At the SG4 level, the point defect Zr(Ti) in titanium iridium germanide TiIrGe [No. 194] (1 of 12 replaced) (remark: doubtful: it includes the strain energy of another functional's geometry) shows a substitution energy of 0.0 eV.